cubic diamond (carbon), substitutional W atom (WC), minimum-energy configuration at every charge state | DD-r2SCAN | principal value of the isotropic elastic dipole tensor, P, for q = 0 (positive = expansive) 44.7 eV
face-centered cubic platinum, N at an interstitial site (N_i), in the most stable geometry along its diffusion pathway | RPBE (remark: the same calculation in PBEsol missed its lab check) | principal value of the isotropic elastic dipole tensor, P (positive = expansive) 16.8 eV
fcc rhodium metal, substitutional Co atom (CoRh) | PBEsol (remark: this method missed its lab check) | principal value of the isotropic elastic dipole tensor, P (positive = expansive) -4.5 eV
rock-salt zirconium nitride, Si dopant on a N site (SiN) | RPBE (remark: not checked against measurements) | principal value of the isotropic elastic dipole tensor, P (positive = expansive) 21.7 eV
diamond cubic silicon, substitutional S atom (SSi), minimum-energy configuration at every charge state | DD-r2SCAN | isotropic elastic dipole in charge state +2 with the Fermi level at the VBM (positive for lattice expansion) 0.1 eV
NiSi2 in Fm-3m, Mn on Ni's site | RPBE (remark: not checked against measurements) | principal value of the isotropic elastic dipole tensor, P (positive = expansive) -4.5 eV
rock-salt magnesium oxide, Sn dopant on a Mg site (SnMg), minimum-energy configuration at every charge state | DD-r2SCAN (remark: not checked against measurements) | isotropic elastic dipole in charge state +2 with the Fermi level at the VBM (positive for lattice expansion) 8.9 eV
3C-silicon carbide, N dopant on a C site (NC), minimum-energy configuration at every charge state | HSE06 (remark: not checked against measurements) | isotropic elastic dipole in charge state +1 with the Fermi level at the VBM (positive for lattice expansion) -4.1 eV
zinc-blende gallium phosphide, F at an interstitial site (F_i), in the most stable geometry along its diffusion pathway | PBEsol (remark: not checked against measurements) | isotropic elastic dipole in charge state -1 with the Fermi level at the VBM (positive for lattice expansion) 3.3 eV
fluorite-type cobalt disilicide in Fm-3m, Cu dopant on a Co site (CuCo) | PBEsol (remark: not checked against measurements) | principal value of the isotropic elastic dipole tensor, P (positive = expansive) 3.9 eV
zinc-blende Si0.5Ge0.5, Ir dopant on a Si site (IrSi), alloy with ordered site occupancies, energetically preferred defect structure taken separately for each charge | r2SCAN (remark: not checked against measurements) | isotropic elastic dipole in charge state +1 with the Fermi level at the VBM (positive for lattice expansion) 0.0 eV
B2 nickel monoaluminide, Ag dopant on an Al site (AgAl) | PBEsol (remark: not checked against measurements) | principal value of the isotropic elastic dipole tensor, P (positive = expansive) 4.1 eV